Simulation summary

* amorphous In-Ga-Zn oxide (In:Ga:Zn = 3:1:2), O atom (of a hydroxyl; neighbours In at 2.32 Å (which has 6 O), In at 2.34 Å (6 O), In at 2.36 Å (6 O); H at 0.972 Å; 0.97 Å from the defect) at interstitial H (charge +1; as a hydroxyl; nearest metals In at 2.6 Å, In at 2.6 Å, In at 2.7 Å, In at 3.1 Å and In at 3.3 Å), 1 eV broadening, energy scale calibrated to ZnO's measured peak: r2SCAN with half a core hole (remark: such values missed their lab check; a learned potential made the glass) O K-edge absorption onset at a cross section of 0.25 Mb 533.03 eV, O K-edge XAS intensity-weighted average energy (IWAE, 528–548 eV) 539.21 eV, O K-edge XAS peak position (1st of 3 peaks) 535.4 eV, E_peak (O K-edge XAS, 2nd of 3 peaks) 538.3 eV, O K-edge XANES peak position (peak 3 of 3) 540.7 eV
* a-InGaZnO (In:Ga:Zn = 1:1:2), O atom (of a hydroxyl; neighbours Ga at 1.95 Å (which has 4 O), Zn at 2.01 Å (4 O), In at 2.35 Å (5 O); H at 0.981 Å; 0.98 Å from the defect) at interstitial H (charge +1; as a hydroxyl; nearest metals Ga at 2.5 Å, Zn at 2.6 Å, Zn at 2.6 Å, Ga at 2.7 Å and In at 2.7 Å), broadening of 1 eV, energy axis shifted so the ZnO peak matches experiment: r2SCAN with half a core hole (remark: such values missed their lab check; a learned potential made the glass) O K-edge absorption onset at a cross section of 0.25 Mb 534.50 eV, O K-edge XAS intensity-weighted average energy (IWAE, 528–548 eV) 540.32 eV, O K-edge XAS peak position (1st of 2 peaks) 536.5 eV, E_peak (O K-edge XAS, 2nd of 2 peaks) 540.3 eV